Simulation summary

formula  space group  case  method  remark  result
Rb₂KTlI₄  P2/m, No. 10  point defect V_{I}⁰ (next to 1 K, 3 Rb and 2 Tl), cell size N_atoms = 32  SOGGA  -  net spin magnetic moment per cell 1.004 Bohr magnetons; largest on-site spin moment 0.078 Bohr magnetons
Rb₃NaW₂O₈  P-3m1, No. 164  vanadium incorporated on the tungsten sublattice, 1 in every 6 substituted  vdW-DF-cx  -  net spin magnetic moment per cell 1 Bohr magnetons; largest on-site spin moment 0.417 Bohr magnetons
1T-tin diselenide  -  point defect Cu_{Sn}, 1 in every 9 substituted  LDA+U  doubtful: it relaxed to a cell whose proportions differ from the given one's by over 8%  net spin magnetic moment per cell 0.750 Bohr magnetons; largest on-site spin moment 0.095 Bohr magnetons
gadolinium indate (GdInO₃)  P6₃cm, No. 185  point defect Ge_{In}, 1 in every 6 substituted  PBEsol+SOC  doubtful  net spin magnetic moment per cell 41.66 Bohr magnetons; largest on-site spin moment 6.733 Bohr magnetons; maximum absolute local orbital moment 0.025 Bohr magnetons
sodium tetrathiotantalate (Na₃TaS₄)  I-42m, No. 121  point defect Mg_{Na} (site 1 of 2), 1 in every 15 substituted  PBEsol  doubtful: the moment doesn't fit the electron count, so bands are partly filled on this k-mesh  net spin magnetic moment per cell 0.502 Bohr magnetons; largest on-site spin moment 0.059 Bohr magnetons
ilmenite magnesium titanate  -  point defect Co_{Ti}, 1 in every 8 substituted  PBEsol  -  net spin magnetic moment per cell 1 Bohr magnetons; largest on-site spin moment 0.740 Bohr magnetons
MgFe₆P₄  P-6m2, No. 187  point defect Oᵢ⁰, cell size N_atoms = 33  PBEsol  doubtful  net spin magnetic moment per cell 0.442 Bohr magnetons
Y₄Zr₃O₁₂  P-1, No. 2  point defect H_{O} (site 1 of 6), 1 in every 24 substituted  PBEsol  -  net spin magnetic moment per cell 1 Bohr magnetons; largest on-site spin moment 0.166 Bohr magnetons
RbFeS₂O₈  P-3, No. 147  point defect V_{O}⁰ (2-fold site), cell size N_atoms = 36  r2SCAN  not the ground state  net spin magnetic moment per cell 15 Bohr magnetons; largest on-site spin moment 4.072 Bohr magnetons
CaMg₆ZnO₈  P4/mmm, No. 123  point defect V_{Mg}⁰ (site 1 of 3), cell size N_atoms = 32  r2SCAN  doubtful: the moment doesn't fit the electron count, so bands are partly filled on this k-mesh  net spin magnetic moment per cell 1.778 Bohr magnetons; largest on-site spin moment 0.230 Bohr magnetons
Mn₂SCl₂  C2/m, No. 12  point defect V_{S}⁰, cell size N_atoms = 30  optB86b-vdW+U  -  net spin magnetic moment per cell 0.000 Bohr magnetons; largest on-site spin moment 4.585 Bohr magnetons
Cs₂MnF₂Cl₄  I4/mmm, No. 139  point defect V_{Mn}⁰, cell size N_atoms = 36  DD-r2SCANH  -  net spin magnetic moment per cell 13 Bohr magnetons; largest on-site spin moment 3.034 Bohr magnetons
TaCr₃S₈  R-3m, No. 166  point defect Crᵢ⁰, cell size N_atoms = 24  HSE06  -  net spin magnetic moment per cell 20.07 Bohr magnetons; largest on-site spin moment 2.925 Bohr magnetons
MgCdS₂  P3m1, No. 156  point defect Mn_{Cd} (site 2 of 3), 1 in every 9 substituted  mTASK  -  net spin magnetic moment per cell 4.923 Bohr magnetons; largest on-site spin moment 4.557 Bohr magnetons
Gd₃Au₃Bi₄  I-43d, No. 220  point defect Sb_{Bi}, 1 in every 16 substituted  HSE06  -  net spin magnetic moment per cell 84 Bohr magnetons; largest on-site spin moment 7.088 Bohr magnetons
Cd₄SSeTe₂  I-42m, No. 121  point defect As_{Se}, 1 in every 4 substituted  PBEsol  doubtful  net spin magnetic moment per cell 0.006 Bohr magnetons; largest on-site spin moment 0.001 Bohr magnetons
Ta3V3O13  Cm  S substituting for O (site 12 of 13), 1 in 26  r2SCAN  -  net spin magnetic moment per cell 8 Bohr magnetons; largest on-site spin moment 1.412 Bohr magnetons
Cs₄TlCl₅  I4, No. 79  point defect Tlᵢ⁰, cell size N_atoms = 40  r2SCAN+D4  -  net spin magnetic moment per cell 1 Bohr magnetons; largest on-site spin moment 0.186 Bohr magnetons
SnPtS₄  P-3m1, No. 164  point defect Snᵢ⁰, cell size N_atoms = 36  rev-vdW-DF2  -  net spin magnetic moment per cell 0.002 Bohr magnetons; largest on-site spin moment 0.000 Bohr magnetons
HfS3  P21/m  In substituting for S (site 3 of 3), 1 in 24  r2SCAN+D3(BJ)  doubtful  net spin magnetic moment per cell 0.333 Bohr magnetons; largest on-site spin moment 0.059 Bohr magnetons
In₂AlN₃  R3, No. 146  point defect V_{Al}⁰ (site 1 of 2), cell size N_atoms = 24  PBEsol+D3(BJ)  -  net spin magnetic moment per cell 3 Bohr magnetons; largest on-site spin moment 0.678 Bohr magnetons
Ga₈P₇As  P1, No. 1  point defect V_{Ga}⁰ (site 2 of 8), cell size N_atoms = 32  LDA  doubtful  net spin magnetic moment per cell 0.000 Bohr magnetons; largest on-site spin moment 0.000 Bohr magnetons
HfTi₂SiO₈  Cmm2, No. 35  point defect Fe_{Ti} (site 2 of 2), 1 in every 4 substituted  r2SCAN  -  net spin magnetic moment per cell 4 Bohr magnetons; largest on-site spin moment 3.217 Bohr magnetons
RbLi2InCl6  R-3  neutral Cl vacancy, 30-atom cell  PBEsol  -  net spin magnetic moment per cell 1 Bohr magnetons; largest on-site spin moment 0.277 Bohr magnetons